We ran rev-vdW-DF2 on the band of the O-H stretch of OH bonded to Hf (mixed with the O-H stretch of OH bonded to Hf and In; one mode per cell) at the reacting site after the step Hf-O-H* + InMe3 → Hf-O-InMe2* + CH4 (earlier: HfCl4 binds at O-H and loses Cl as HCl, then H2O replaces the grafted group's Cl with OH, releasing HCl (three times)) on α-cristobalite SiO2(101) slab bearing 4.9 single silanols (≡Si-OH) per square nanometer of surface (simulation cell of 1.6 nm²) (remark: the product may have lower forms) and found that its mean bond distance of the stretching bonds is 0.969 angstrom.